Computed values

[SevenNet-0 (machine-learned potential)] Ti2Mo2C3Si [P63/mmc, hexagonal]: Hill shear modulus = 54.00 GPa, Hill-averaged Young's modulus = 149.8 GPa, elastic stiffness constant C11 = 262.7 GPa, elastic stiffness constant C12 = 192.8 GPa, elastic stiffness constant C13 = 191.2 GPa, elastic stiffness constant C33 = 325.2 GPa